DFT results

Calculations on the loss of one H atom from adsorbed Ir(CH$_{2}$CHCH$_{2}$) to the Ir(111) surface, leaving Ir(CH$_{2}$CHCH)* and H* with harmonic transition-state theory on optB88-vdW//rev-vdW-DF2 (remark: the same calculation in rev-vdW-DF2 missed its lab check on barriers) yield a log₁₀ of the forward rate constant k$_{f}$ (s⁻¹) at 200 °C of 3.0, a log₁₀ of the forward rate constant k$_{f}$ (s⁻¹) at 300 °C of 4.6, a log₁₀ of the forward rate constant k$_{f}$ (s⁻¹) at 400 °C of 5.7 and a common logarithm of the rate constant of the back reaction in s⁻¹ per site, at 300 °C and unit coverages of 7.2.